{"compound": "zinc blende gallium arsenide", "space_group": "F-43m, no. 216", "system": "under +4.5% shear between [110] and [001]", "method": "GFN1-xTB (tight binding)", "E_strained − E_unstrained [meV/atom]": 5.569, "shear stress τ [GPa]": 1.673}